Q: What does PBE give for the magnesium tantalate (0 0 1) surface (P42/mnm) (13.9 Å thick)?
A: The mean distance to the nearest neighbour is 1.937 Å, the distance between the film's outermost nuclei is 13.25 Å and the shortest distance between two atoms is 1.862 Å.

Q: What does PBEsol give for the (001) surface of InTe (Fm-3m) (9.2 Å film)?
A: The mean distance to the nearest neighbour is 3.048 Å, the distance between the film's outermost nuclei is 6.498 Å and the shortest distance between two atoms is 3.020 Å.

Task: estimate the PBE result for the silver tin diselenide (11-20) surface (R-3m) (6.1 Å thick).
Answer: mean distance to the nearest neighbour 2.700 Å, distance between the film's outermost nuclei 4.173 Å and shortest distance between two atoms 2.643 Å

Task: estimate the PBE result for the Sc2InAlN4 (0 1 0) surface (C2/m) (6.4 Å thick).
Answer: mean distance to the nearest neighbour 2.021 Å, distance between the film's outermost nuclei 4.861 Å and shortest distance between two atoms 1.906 Å

Task: estimate the PBEsol result for the zinc-blende gallium antimonide (1 1 0) surface (17.3 Å thick).
Answer: mean distance to the nearest neighbour 2.639 Å, distance between the film's outermost nuclei 15.68 Å and shortest distance between two atoms 2.622 Å

Task: estimate the LDA result for a (001) film of MnSe (about 10 Å thick, with Zn for the outermost Mn).
Answer: mean distance to the nearest neighbour 2.546 Å, height between the outermost atoms 7.898 Å and distance from a replaced site to the nearest atom of the rest of the film 2.556 Å

Task: estimate the r²SCAN result for the thenardite-type silver sulfate (0 1 0) surface (8.5 Å thick).
Answer: mean distance to the nearest neighbour 1.730 Å, distance between the film's outermost nuclei 7.247 Å and shortest distance between two atoms 1.475 Å

Q: What does PBE give for the w-aluminum nitride (11-20) surface (6.3 Å thick)?
A: The mean distance to the nearest neighbour is 1.829 Å, the distance between the film's outermost nuclei is 4.675 Å and the shortest distance between two atoms is 1.796 Å.

Task: estimate the PBEsol result for the (0001) surface of InGaO3 (R-3) (14.1 Å film).
Answer: mean distance to the nearest neighbour 1.988 Å, distance between the film's outermost nuclei 12.04 Å and shortest distance between two atoms 1.919 Å

Q: What does PBE give for the FeSi-type ruthenium monosilicide (0 0 1) surface (P213) (7.1 Å thick)?
A: The mean distance to the nearest neighbour is 2.430 Å, the distance between the film's outermost nuclei is 5.481 Å and the shortest distance between two atoms is 2.419 Å.

Task: estimate the LDA result for the rock-salt hafnium carbide (1 1 0) surface (9.7 Å thick).
Answer: mean distance to the nearest neighbour 2.200 Å, distance between the film's outermost nuclei 7.927 Å and shortest distance between two atoms 2.147 Å

Task: estimate the PBEsol result for the CoRu (11-20) surface (R-3m) (6.4 Å thick).
Answer: mean distance to the nearest neighbour 2.450 Å, distance between the film's outermost nuclei 4.981 Å and shortest distance between two atoms 2.398 Å

Q: What does rev-vdW-DF2 give for an isolated sheet of SnAsSe3 (R-3) (1-layer-thick film)?
A: The mean distance to the nearest neighbour is 2.504 Å, the height between the outermost atoms is 3.621 Å and the lattice constant a is 6.934 Å.

Task: estimate the PBE result for the CsCl-type ruthenium aluminide (1 1 0) surface (10.6 Å thick).
Answer: mean distance to the nearest neighbour 2.588 Å, distance between the film's outermost nuclei 8.456 Å and shortest distance between two atoms 2.582 Å

Q: What does rev-vdW-DF2 give for an isolated sheet of PbGeS3 (P21/c) (1-layer-thick film)?
A: The mean distance to the nearest neighbour is 2.330 Å, the height between the outermost atoms is 7.294 Å, the lattice constant a is 6.869 Å and the lattice constant b is 10.33 Å.

Q: What does PBE give for the (11-20) surface of Ge3C (R3m) (7.3 Å film)?
A: The mean distance to the nearest neighbour is 2.098 Å, the distance between the film's outermost nuclei is 6.891 Å and the shortest distance between two atoms is 1.925 Å.